When Mg2AsP7 (P1) is calculated with HSE06 hybrid DFT, the ΔE<sub>f</sub> is -0.36 eV per atom.
When ordered CsNa<sub>1.5</sub>Li<sub>0.5</sub>Sb<sub>0.5</sub>As<sub>0.5</sub> (Pm) is calculated with PET-OMat-S (machine-learned potential), the ΔE<sub>f</sub> is -0.42 eV per atom.
We ran PET-OMat-S (machine-learned potential) on HfPdCuSn2 (I-4m2) and found that its ΔE<sub>f</sub> is -0.10 eV per atom.
When Cs<sub>2</sub>CaCd<sub>2</sub>S<sub>4</sub> (C2/m) is calculated with AM05, the ΔE<sub>f</sub> is -1.12 eV per atom.
When TiAl5 (P6322) is calculated with r2SCAN meta-GGA, the ΔE<sub>f</sub> is -0.21 eV per atom.
We ran r2SCAN meta-GGA on RbKGaF<sub>5</sub> (Pmmm) and found that its ΔE<sub>f</sub> is -3.05 eV per atom.
We ran DFT (PBEsol) on Ni2HfGe2 (I4/mmm) and found that its ΔE<sub>f</sub> is -0.54 eV per atom.
When TaRuVN3 (P3) is calculated with DFT (PBEsol), the ΔE<sub>f</sub> is -0.62 eV per atom.
We ran r2SCAN+rVV10 on V4MoAl (P4/mmm) and found that its ΔE<sub>f</sub> is -0.14 eV per atom.
When Mg4LaAg (P4/mmm) is calculated with SCAN+rVV10, the ΔE<sub>f</sub> is -0.14 eV per atom.
When ordered Pt<sub>4</sub>CoZn<sub>0.5</sub>Hg<sub>0.5</sub> (I4/mmm) is calculated with vdW-DF2, the ΔE<sub>f</sub> is -0.05 eV per atom.
We ran MACE-MPA-0 (machine-learned potential) on W<sub>2</sub>CuRuIr<sub>2</sub>Rh<sub>2</sub> (C222) and found that its ΔE<sub>f</sub> is -0.17 eV per atom.
When PbSiC (P-3m1) is calculated with HSE06 hybrid DFT, the ΔE<sub>f</sub> is 0.87 eV per atom.
We ran r2SCAN meta-GGA on Ti<sub>4</sub>CN<sub>2</sub> (I4/mmm) (remark: doubtful: two programs disagree under PBEsol) and found that its ΔE<sub>f</sub> is -1.48 eV per atom.
We ran r2SCAN+rVV10 on TiNiC (P-62m) and found that its ΔE<sub>f</sub> is -0.48 eV per atom.
When Sc<sub>2</sub>ZrCu<sub>3</sub> (P4/mmm) is calculated with MACE-MPA-0 (machine-learned potential), the ΔE<sub>f</sub> is -0.22 eV per atom.
When MgBi<sub>2</sub>F<sub>8</sub> (C2/m) is calculated with HSE06 hybrid DFT, the ΔE<sub>f</sub> is -2.78 eV per atom.
We ran r2SCAN-L on CaGa<sub>3</sub>Al (I4mm) (remark: doubtful: it includes the strain energy of another functional's geometry) and found that its ΔE<sub>f</sub> is -0.35 eV per atom.
We ran r2SCAN-L on MgNbCu4 (F-43m) and found that its ΔE<sub>f</sub> is 0.08 eV per atom.
When Sc<sub>2</sub>N (I4<sub>1</sub>/amd) is calculated with r2SCAN+D3(BJ)-ATM, the ΔE<sub>f</sub> is -1.46 eV per atom.
When ordered Mg<sub>0.25</sub>Cd<sub>0.25</sub>Zn<sub>0.5</sub>Se (Amm2) is calculated with r2SCAN+D3(BJ), the ΔE<sub>f</sub> is -0.95 eV per atom.
When WHf2S5Te (P3m1) is calculated with rVV10, the ΔE<sub>f</sub> is -1.05 eV per atom.
We ran DFT-LDA on ordered Hf<sub>0.75</sub>Zr<sub>1.25</sub>S (Cm) (remark: doubtful: it includes the strain energy of another functional's geometry) and found that its ΔE<sub>f</sub> is -1.26 eV per atom.
When Hf<sub>4</sub>InC<sub>2</sub>Se (P-6m2) is calculated with PET-OMAD-S (machine-learned potential), the ΔE<sub>f</sub> is -1.01 eV per atom.
When Ba<sub>2</sub>Mg<sub>2</sub>As<sub>2</sub>O (I4/mmm) is calculated with MACE-MPA-0 (machine-learned potential), the ΔE<sub>f</sub> is -1.42 eV per atom.
When AlSi (P21/m) is calculated with r2SCAN+D3(BJ), the ΔE<sub>f</sub> is 0.25 eV per atom.
When IrPtAg<sub>2</sub>Cu<sub>6</sub> (Pm) is calculated with r2SCAN meta-GGA, the ΔE<sub>f</sub> is 0.06 eV per atom.
When Ru<sub>3</sub>Rh (Pm-3m) is calculated with DFT-LDA, the ΔE<sub>f</sub> is 0.08 eV per atom.
We ran rSCAN on Hf<sub>2</sub>NbBi (P4/mmm) (remark: doubtful: it includes the strain energy of another functional's geometry) and found that its ΔE<sub>f</sub> is -0.17 eV per atom.
We ran DFT (PBEsol) on LaRu<sub>2</sub>Si<sub>2</sub>N (I4/mmm) and found that its ΔE<sub>f</sub> is -0.95 eV per atom.
When Ag4TeSe (P21) is calculated with PET-OMAD-S+D3(BJ) (machine-learned potential) (remark: doubtful: it relaxed to a cell whose proportions differ from the given one's by over 8%), the ΔE<sub>f</sub> is 0.00 eV per atom.
We ran BEEF-vdW on ordered Sn<sub>0.25</sub>Ge<sub>0.75</sub>Se (P3m1) (remark: doubtful: it relaxed to a cell whose proportions differ from the given one's by over 8%) and found that its ΔE<sub>f</sub> is -0.27 eV per atom.